Computed values

HSE06 on r2SCAN geometries gives an O atom (of a hydroxyl; neighbours In at 2.18 Å (which has 4 O), In at 2.23 Å (6 O), In at 2.32 Å (7 O); H at 0.980 Å; 0.98 Å from the defect) at interstitial H (charge -1; as a hydroxyl; nearest metals In at 2.6 Å, In at 2.8 Å, In at 2.8 Å, In at 2.8 Å and Ga at 2.8 Å) in indium gallium oxide (amorphous, 2 In per 1 Ga) (remark: such values missed their lab check; a learned potential made the glass; metals trap two of the electrons, and in HSE06 such forms are almost never as stable as charge +1; includes a lasting rearrangement of the glass) a ¹⁷O quadrupolar coupling constant C_Q of -5.78 MHz and an asymmetry η$_{Q}$ of the quadrupole coupling tensor of 0.62.
LAK on r2SCAN geometries gives an O atom (bonded to 3 In; 2.93 Å from the defect) at interstitial H (charge +1; as a hydroxyl; nearest metals Zn at 2.5 Å, In at 2.6 Å, In at 2.6 Å, In at 2.7 Å and In at 3.1 Å) in indium zinc oxide (amorphous, 1 In per 1 Zn) (remark: such values missed their lab check; a learned potential made the glass; includes a lasting rearrangement of the glass) a ¹⁷O quadrupolar coupling constant C_Q of 4.97 MHz.
LAK on r2SCAN geometries predicts that an O atom (bonded to 1 Ga and 3 Zn; 3.46 Å from the defect) (the lower in coupling of 2 such) at an O vacancy holding two H (charge +2; as one H on metal and a hydroxyl; the missing O was bonded to 2 Ga and 1 Zn; nearest metals Ga at 1.9 Å, Ga at 1.9 Å, Ga at 2.9 Å, Zn at 3.0 Å and Zn at 3.3 Å) in gallium zinc oxide (amorphous, 1 Ga per 2 Zn) (remark: such values missed their lab check; a learned potential made the glass) has a ¹⁷O quadrupolar coupling constant C_Q of -3.08 MHz.
HSE06 on r2SCAN geometries gives an O atom (bonded to 1 In, 1 Ga and 2 Zn; 3.15 Å from the defect) at an O vacancy holding two H (charge 0; as two H on metals; the missing O was bonded to 3 In and 1 Zn; nearest metals In at 2.0 Å, In at 2.1 Å, Zn at 2.5 Å, In at 2.6 Å and Zn at 3.2 Å) in amorphous In-Ga-Zn-O (In:Ga:Zn = 2:1:3) (remark: such values missed their lab check; a learned potential made the glass; the sign means little, as η is near 1) a ¹⁷O quadrupolar coupling constant C_Q of -1.82 MHz.
HSE06 on r2SCAN geometries predicts that an O atom (bonded to 1 In and 3 Zn; 2.91 Å from the defect) at interstitial H (charge -1; as H on metal; nearest metals Zn at 1.8 Å, In at 1.9 Å, In at 2.3 Å, Zn at 2.8 Å and Zn at 3.2 Å) in amorphous In-Zn oxide (In:Zn = 1:2) (remark: such values missed their lab check; a learned potential made the glass; usually not the lowest form at this charge; includes a lasting rearrangement of the glass) has a ¹⁷O quadrupolar coupling constant C_Q of -1.46 MHz.
HSE06 on r2SCAN geometries predicts that an O atom (bonded to 3 In; 3.72 Å from the defect) at an O vacancy (charge 0; the missing O was bonded to 3 In; nearest metals In at 1.8 Å, In at 1.9 Å, In at 2.4 Å, Zn at 3.0 Å and In at 3.8 Å) in indium zinc oxide (amorphous, 5 In per 1 Zn) (remark: such values missed their lab check; a learned potential made the glass) has a ¹⁷O quadrupolar coupling constant C_Q of 5.08 MHz.
LAK on r2SCAN geometries gives an O atom (bonded to 2 In and 1 Ga; 3.50 Å from the defect) at an O vacancy (charge 0; the missing O was bonded to 1 In and 2 Ga; nearest metals Ga at 1.5 Å, Ga at 1.7 Å, In at 2.2 Å, Ga at 3.5 Å and Ga at 3.6 Å) in indium gallium oxide (amorphous, 1 In per 5 Ga) (remark: such values missed their lab check; a learned potential made the glass) a ¹⁷O quadrupolar coupling constant C_Q of 5.63 MHz.
HSE06 on r2SCAN geometries gives an O atom (bonded to 2 Ga and 1 Zn at 1.82 to 1.98 Å) in gallium zinc oxide (amorphous, 5 Ga per 1 Zn) (defect-free, quenched sample 8) (remark: such values missed their lab check; a learned potential made the glass) a ¹⁷O quadrupolar coupling constant C_Q of 4.90 MHz.
HSE06 on r2SCAN geometries gives an O atom (bonded to 2 In and 2 Zn; 2.75 Å from the defect) at an O vacancy (charge +2; the missing O was bonded to 1 In, 1 Ga and 1 Zn; nearest metals In at 2.3 Å, Zn at 2.7 Å, Zn at 2.7 Å, Ga at 3.2 Å and Ga at 3.4 Å) in amorphous In-Ga-Zn-O (In:Ga:Zn = 4:2:3) (remark: such values missed their lab check; a learned potential made the glass; includes a lasting rearrangement of the glass; the sign means little, as η is near 1) a ¹⁷O quadrupolar coupling constant C_Q of -1.29 MHz.
HSE06 on r2SCAN geometries gives an O atom (bonded to 2 Ga and 1 Zn; 3.67 Å from the defect) at interstitial H (charge -1; as a hydroxyl; nearest metals Zn at 2.3 Å, Zn at 2.4 Å, Ga at 2.6 Å, Zn at 2.6 Å and In at 3.0 Å) in amorphous In-Ga-Zn oxide (In:Ga:Zn = 1:3:6) (remark: such values missed their lab check; a learned potential made the glass; metals trap two of the electrons, and in HSE06 such forms are almost never as stable as charge +1; includes a lasting rearrangement of the glass) a ¹⁷O quadrupolar coupling constant C_Q of 5.41 MHz.
DFT (r2SCAN) predicts that an O atom (bonded to 2 Ga and 1 Zn; 2.86 Å from the defect) at an O vacancy holding two H (charge 0; as two H on metals; the missing O was bonded to 3 Ga; nearest metals Ga at 1.8 Å, Ga at 2.1 Å, Ga at 2.2 Å, Zn at 3.4 Å and Ga at 3.5 Å) in gallium zinc oxide (amorphous, 2 Ga per 1 Zn) (remark: such values missed their lab check; a learned potential made the glass) has a ¹⁷O quadrupolar coupling constant C_Q of 5.76 MHz and an asymmetry η$_{Q}$ of the quadrupole coupling tensor of 0.81.
DFT (r2SCAN) predicts that an O atom (bonded to 3 In; 2.54 Å from the defect) at an O vacancy (charge +2; the missing O was bonded to 2 In and 2 Ga; nearest metals Ga at 2.3 Å, In at 2.3 Å, Ga at 2.4 Å, In at 2.6 Å and Ga at 3.4 Å) in indium gallium oxide (amorphous, 3 In per 1 Ga) (remark: such values missed their lab check; a learned potential made the glass; includes a lasting rearrangement of the glass) has a ¹⁷O quadrupolar coupling constant C_Q of 4.62 MHz and an asymmetry η$_{Q}$ of the quadrupole coupling tensor of 0.43.
HSE06 on r2SCAN geometries gives an O atom (bonded to 1 In and 2 Ga; 3.45 Å from the defect) at an O vacancy (charge +2; the missing O was bonded to 1 In and 2 Ga; nearest metals Ga at 2.0 Å, In at 2.0 Å, Ga at 3.0 Å, Ga at 3.1 Å and Ga at 3.5 Å) in amorphous In-Ga-Zn-O (In:Ga:Zn = 2:3:1) (remark: such values missed their lab check; a learned potential made the glass) a ¹⁷O quadrupolar coupling constant C_Q of 5.65 MHz.
HSE06 on r2SCAN geometries gives an O atom (bonded to 1 In and 3 Zn; 3.08 Å from the defect) at an O vacancy (charge 0; the missing O was bonded to 1 In and 3 Zn; nearest metals Zn at 1.5 Å, Zn at 1.5 Å, In at 2.1 Å, Zn at 2.5 Å and Zn at 3.0 Å) in indium zinc oxide (amorphous, 1 In per 3 Zn) (remark: such values missed their lab check; a learned potential made the glass; it may ionize in a larger cell) a ¹⁷O quadrupolar coupling constant C_Q of 4.43 MHz.
DFT (r2SCAN) predicts that an O atom (bonded to 2 In and 2 Ga; 2.38 Å from the defect) at an O vacancy holding one H (charge -1; as H on metal; the missing O was bonded to 1 In, 1 Ga and 1 Zn; nearest metals Zn at 1.5 Å, Ga at 1.8 Å, In at 2.0 Å, Ga at 2.7 Å and Zn at 3.5 Å) in amorphous In-Ga-Zn-O (In:Ga:Zn = 2:1:1) (remark: such values missed their lab check; a learned potential made the glass; the structure isn't a minimum in HSE06; it may ionize in a larger cell; metals trap two of the electrons, and in HSE06 such forms are almost never as stable as charge +1) has a ¹⁷O quadrupolar coupling constant C_Q of 1.34 MHz and an asymmetry η$_{Q}$ of the quadrupole coupling tensor of 0.52.
DFT (r2SCAN) gives an O atom (bonded to 3 Ga at 1.85 to 1.89 Å) (the lower in coupling of 2 such) in amorphous Ga2O3 (defect-free, quenched sample 7) (remark: such values missed their lab check; a learned potential made the glass) a ¹⁷O quadrupolar coupling constant C_Q of 5.53 MHz and an asymmetry η$_{Q}$ of the quadrupole coupling tensor of 0.25.
DFT (r2SCAN) predicts that an O atom (bonded to 2 In, 1 Ga and 1 Zn at 1.98 to 2.11 Å) in amorphous In-Ga-Zn oxide (In:Ga:Zn = 3:2:1) (defect-free, quenched sample 8) (remark: such values missed their lab check; a learned potential made the glass) has a ¹⁷O quadrupolar coupling constant C_Q of 4.28 MHz and an asymmetry η$_{Q}$ of the quadrupole coupling tensor of 0.27.
HSE06 on r2SCAN geometries predicts that an O atom (bonded to 1 In and 2 Ga at 1.86 to 2.08 Å) in indium gallium oxide (amorphous, 1 In per 2 Ga) (defect-free, quenched sample 5) (remark: such values missed their lab check; a learned potential made the glass) has a ¹⁷O quadrupolar coupling constant C_Q of 3.81 MHz.
DFT (r2SCAN) gives an O atom (bonded to 1 In and 2 Ga; 3.21 Å from the defect) at interstitial H (charge +1; as a hydroxyl; nearest metals In at 2.7 Å, In at 2.8 Å, In at 3.0 Å, Ga at 3.2 Å and Ga at 3.3 Å) in low-density amorphous structure of InGaZnO$_{4}$ at 5.53 grams per cubic centimetre (remark: such values missed their lab check; a learned potential made the glass; includes a lasting rearrangement of the glass) a ¹⁷O quadrupolar coupling constant C_Q of 5.19 MHz and an asymmetry η$_{Q}$ of the quadrupole coupling tensor of 0.50.
LAK on r2SCAN geometries predicts that an O atom (bonded to 4 In; 3.47 Å from the defect) at an O vacancy with one H 2.5 Å away (charge -1; as H on metal; the missing O was bonded to 3 In and 1 Zn; the metals nearest to the vacant site are In at 1.6 Å, In at 1.8 Å, Zn at 2.7 Å, In at 2.7 Å and In at 3.3 Å) in amorphous In-Ga-Zn-O (In:Ga:Zn = 5:1:3) (remark: such values missed their lab check; a learned potential made the glass; metals trap two of the electrons, and in HSE06 such forms are almost never as stable as charge +1) has a ¹⁷O quadrupolar coupling constant C_Q of 3.54 MHz.
DFT (r2SCAN) predicts that an O atom (bonded to 1 Ga and 2 Zn; 2.96 Å from the defect) at interstitial H (charge +1; as a hydroxyl; nearest metals Ga at 2.4 Å, Ga at 2.5 Å, In at 2.6 Å, Ga at 2.7 Å and In at 3.0 Å) in amorphous In-Ga-Zn-O (In:Ga:Zn = 1:2:1) (remark: such values missed their lab check; a learned potential made the glass) has a ¹⁷O quadrupolar coupling constant C_Q of 4.52 MHz and an asymmetry η$_{Q}$ of the quadrupole coupling tensor of 0.81.
LAK on r2SCAN geometries gives an O atom (bonded to 1 Ga and 3 Zn; 2.90 Å from the defect) at an O vacancy (charge +2; the missing O was bonded to 2 Ga and 1 Zn; nearest metals Ga at 2.1 Å, Zn at 2.6 Å, Zn at 3.0 Å, Ga at 3.3 Å and Zn at 3.4 Å) in gallium zinc oxide (amorphous, 1 Ga per 5 Zn) (remark: such values missed their lab check; a learned potential made the glass; the sign means little, as η is near 1) a ¹⁷O quadrupolar coupling constant C_Q of -2.85 MHz.
LAK on r2SCAN geometries predicts that an O atom (bonded to 1 In and 3 Zn; 3.26 Å from the defect) at an O vacancy with one H 2.1 Å away (charge -1; as H on metal; the missing O was bonded to 2 In and 2 Zn; the metals nearest to the vacant site are In at 1.4 Å, Zn at 2.2 Å, Zn at 2.6 Å, Zn at 2.7 Å and In at 2.7 Å) in amorphous In-Ga-Zn oxide (In:Ga:Zn = 5:1:6) (remark: such values missed their lab check; a learned potential made the glass; the structure isn't a minimum in HSE06; it may ionize in a larger cell; metals trap two of the electrons, and in HSE06 such forms are almost never as stable as charge +1) has a ¹⁷O quadrupolar coupling constant C_Q of 2.85 MHz.
LAK on r2SCAN geometries predicts that an O atom (bonded to 1 In and 3 Zn; 4.00 Å from the defect) at interstitial H (charge -1; as H on metal; nearest metals Zn at 1.7 Å, In at 2.0 Å, Zn at 2.8 Å, In at 3.3 Å and Zn at 3.4 Å) in amorphous In-Ga-Zn-O (In:Ga:Zn = 1:1:4) (remark: such values missed their lab check; a learned potential made the glass; usually not the lowest form at this charge) has a ¹⁷O quadrupolar coupling constant C_Q of -2.93 MHz.
HSE06 on r2SCAN geometries gives an O atom (bonded to 2 Ga and 1 Zn at 1.84 to 1.93 Å) in amorphous Ga-Zn oxide (Ga:Zn = 1:1) (defect-free, quenched sample 7) (remark: such values missed their lab check; a learned potential made the glass) a ¹⁷O quadrupolar coupling constant C_Q of 4.71 MHz.
DFT (r2SCAN) predicts that an O atom (bonded to 1 In and 2 Ga; 3.06 Å from the defect) at an O vacancy holding two H (charge 0; as two H on metals; the missing O was bonded to 1 Ga and 3 Zn; nearest metals Zn at 1.7 Å, Zn at 2.0 Å, Ga at 2.3 Å, Zn at 2.9 Å and Ga at 3.2 Å) in amorphous In-Ga-Zn oxide (In:Ga:Zn = 1:3:2) (remark: such values missed their lab check; a learned potential made the glass) has a ¹⁷O quadrupolar coupling constant C_Q of 3.92 MHz and an asymmetry η$_{Q}$ of the quadrupole coupling tensor of 0.38.
HSE06 on r2SCAN geometries predicts that an O atom (bonded to 2 In, 1 Ga and 1 Zn at 1.90 to 2.28 Å) in amorphous In-Ga-Zn oxide (In:Ga:Zn = 3:1:1) (defect-free, quenched sample 6) (remark: such values missed their lab check; a learned potential made the glass; the sign means little, as η is near 1) has a ¹⁷O quadrupolar coupling constant C_Q of 2.06 MHz.
DFT (r2SCAN) gives an O atom (bonded to 1 In and 2 Ga at 1.85 to 2.20 Å) in amorphous In-Ga-Zn-O (In:Ga:Zn = 1:4:1) (defect-free, quenched sample 3) (remark: such values missed their lab check; a learned potential made the glass) a ¹⁷O quadrupolar coupling constant C_Q of 5.54 MHz and an asymmetry η$_{Q}$ of the quadrupole coupling tensor of 0.48.
HSE06 on r2SCAN geometries gives an O atom (bonded to 5 In at 2.17 to 2.56 Å) in amorphous In-Ga-Zn-O (In:Ga:Zn = 10:1:1) (defect-free, quenched sample 5) (remark: such values missed their lab check; a learned potential made the glass) a ¹⁷O quadrupolar coupling constant C_Q of 2.92 MHz.
DFT (r2SCAN) predicts that an O atom (bonded to 1 Ga and 2 Zn; 3.20 Å from the defect) at interstitial H (charge -1; as a hydroxyl; nearest metals Zn at 2.5 Å, Zn at 2.6 Å, Zn at 2.6 Å, Zn at 2.6 Å and In at 2.7 Å) in amorphous In-Ga-Zn-O (In:Ga:Zn = 1:1:2) (remark: such values missed their lab check; a learned potential made the glass; it may ionize in a larger cell; metals trap two of the electrons, and in HSE06 such forms are almost never as stable as charge +1; includes a lasting rearrangement of the glass) has a ¹⁷O quadrupolar coupling constant C_Q of -4.18 MHz and an asymmetry η$_{Q}$ of the quadrupole coupling tensor of 0.81.
DFT (r2SCAN) predicts that an O atom (bonded to 3 In; to 3 In and 1 Zn without the defect; 2.75 Å from the defect) at an O vacancy (charge 0; the missing O was bonded to 3 In; nearest metals In at 1.7 Å, In at 2.3 Å, In at 2.5 Å, In at 3.0 Å and In at 3.2 Å) in indium zinc oxide (amorphous, 2 In per 1 Zn) (remark: such values missed their lab check; a learned potential made the glass; the structure isn't a minimum in HSE06) has a ¹⁷O quadrupolar coupling constant C_Q of 4.19 MHz and an asymmetry η$_{Q}$ of the quadrupole coupling tensor of 0.68.
DFT (r2SCAN) predicts that an O atom (bonded to 4 Zn at 1.92 to 1.98 Å) in indium zinc oxide (amorphous, 1 In per 5 Zn) (defect-free, quenched sample 3) (remark: such values missed their lab check; a learned potential made the glass; the sign means little, as η is near 1) has a ¹⁷O quadrupolar coupling constant C_Q of -2.26 MHz and an asymmetry η$_{Q}$ of the quadrupole coupling tensor of 0.91.